Simulation summary

Ga4Sr in I4/mmm, No. 139 by r²SCAN → bulk modulus 58 GPa
Mo6LaSe4S4 in P1, No. 1 by r²SCAN → electrons per atom (filled shells, La 5d) 1.7, electrons per atom (filled shells, La 4f) 0.2, band centre from the Fermi level (filled shells, La 4f) -2.19 eV, electrons per atom (filled shells, Mo 4d) 5.2, band centre from the Fermi level (filled shells, Mo 4d) -2.52 eV, electrons per atom (filled shells, Se 4p) 4.4